Zr₃N₂Se₂ (R3̄m) by r2SCAN => bulk modulus 57 GPa
ordered CsBa₀.₅Sr₀.₅H₃(0 1 0) surface (P2₁/c) by r2SCAN => surface energy 0.34 J/m²
MoOsC (Pnnm), dilute Cu solute by r2SCAN => heat of solution of Cu 2.22 eV, heat of solution of Cu at saturation 2.22 eV, change of volume by one atom of Cu -1.5 Å³, excess of the heat at saturation over that from the element 0.00 eV
Mg2ScSbN4 (P2/c) by HSE06 => calculated band gap 3.59 eV
ordered Sr₀.₅Ca₀.₅Te₀.₅Se₀.₅ (Pnma) by r2SCAN+rVV10 => volume 31.3 Å³ per atom
PbHg10RuSe4S8 (P1), (1-21) surface by r2SCAN+rVV10 (remark: may be polar) => surface energy 0.39 J/m²
YCu₃Al₄O₁₂(1 1 0) surface (Im3̄) by r2SCAN (remark: may be polar) => surface energy 1.67 J/m²
NaLi₂TlP₂O₇ (C222₁) by r2SCAN+rVV10 => density 4.17 g/cm³, energy above competing phases 24 meV/atom, cohesive energy 4.92 eV/atom
La₄Ir₁₁ (C2/m) by r2SCAN => calculated band gap 0.00 eV
Ge₂BrF₃ (P2₁2₁2₁) by r2SCAN+rVV10 => density 4.00 g/cm³, energy above competing phases 33 meV/atom, cohesive energy 3.82 eV/atom
Fe₃Al₄ (C2/m) by r2SCAN => shear modulus 90 GPa, Young's modulus 220 GPa
SrLaCuGaO₅ (Cm) by r2SCAN => shear modulus 57 GPa, Young's modulus 147 GPa